| Formula | Symmetry | experiment | Functional | Heat of formation [eV per atom] |
|---|---|---|---|---|
| chalcopyrite BeSnP2 | - | - | DFT-r2SCAN | -0.30 |
| MgHgTe2 | I-42d | - | DFT-r2SCAN | -0.62 |
| rhombohedral In2Se2S | R3m | - | DFT-r2SCAN | -0.71 |
| trigonal BaZnO2 | P3121 | - | DFT-r2SCAN | -2.26 |
| AgTi3Se6 | R-3 | - | DFT-PBEsol | -1.00 |
| ScRe2 | P63/mmc | - | DFT-r2SCAN | -0.38 |
| AgGaTe2 | I-42d | formation enthalpy -140.2 kJ/mol, or -0.3633 eV/atom | HSEsol | -0.37 |
| 312 MAX phase Ti3GeC2 | - | - | DFT-r2SCAN | -0.95 |